Simulation summary

AuAlS2 (space group #194) | mBEEF | ΔH_f -0.84 eV atom⁻¹
RbK2NaBr4 (space group #10) | rev-vdW-DF2 | ΔH_f -1.92 eV atom⁻¹
rock-salt GaP | PET-OMAD-S (machine-learned potential) | ΔH_f -0.06 eV atom⁻¹ [expt.: GaP (zincblende, F-43m): formation enthalpy = -102.5 kJ/mol (300 K)]
Ti2NbGe6 (space group #21) | DFT-PBEsol | ΔH_f -0.50 eV atom⁻¹
Pd3NaAg2O6 (space group #10) | DFT-r2SCAN | ΔH_f -0.59 eV atom⁻¹
Al2Ni3As (space group #166) | DFT-HSE06 (remark: doubtful: it includes the strain energy of another functional's geometry) | ΔH_f -0.40 eV atom⁻¹
RbKAuAs (space group #40) | r²SCAN+D4 | ΔH_f -0.58 eV atom⁻¹
CsRbNaP (space group #186) | vdW-DF3-opt2 | ΔH_f -0.29 eV atom⁻¹
BiSbSSe2 (space group #156) | PET-OMAD-S+D3(BJ) (machine-learned potential) | ΔH_f -0.36 eV atom⁻¹
Na2MgSnSe4 (space group #82) | DFT-PBEsol | ΔH_f -0.86 eV atom⁻¹
Fe2Pt3Ni (space group C2/m) | DFT-HSE06 | ΔH_f -0.53 eV atom⁻¹
PdPtSe2 (space group #47) | DFT-PBEsol | ΔH_f -0.27 eV atom⁻¹
Ti2PtAl3 (space group #166) | DFT-PBEsol | ΔH_f -0.66 eV atom⁻¹
SrZrO3 (space group Pnma) | rSCAN (remark: doubtful: it includes the strain energy of another functional's geometry) | ΔH_f -3.65 eV atom⁻¹ [expt.: formation enthalpy = -1767.3 kJ/mol (298 K)]
TiRu2 (space group #227) | DFT-HSE06 | ΔH_f -0.17 eV atom⁻¹
PbPo (space group #216) | PBEsol+SOC | ΔH_f 0.07 eV atom⁻¹
stannite Cu2ZnGeTe4 | PBEsol+D3(BJ) (remark: doubtful: it includes the strain energy of another functional's geometry) | ΔH_f -0.04 eV atom⁻¹
β-V2N | DFT-r2SCAN | ΔH_f -1.10 eV atom⁻¹ [expt.: formation enthalpy = -264.5 kJ/mol (298 K)]
ScBi2SbSe2Te4 (space group #6) | r²SCAN+D3(BJ) | ΔH_f -0.62 eV atom⁻¹
ZrTiW4Mo6 (space group #12) | DFT-PBEsol | ΔH_f -0.06 eV atom⁻¹
Co2NiCdN (space group P4/mmm) | PET-OMat-S (machine-learned potential) | ΔH_f -0.02 eV atom⁻¹
CuAsTe (space group Pmn21) | DFT-PBEsol | ΔH_f 0.04 eV atom⁻¹
SnAgIn (space group #129) | DFT-PBEsol | ΔH_f 0.01 eV atom⁻¹
MgCu2SnTe3Se (space group #8) | DFT-PBEsol | ΔH_f -0.31 eV atom⁻¹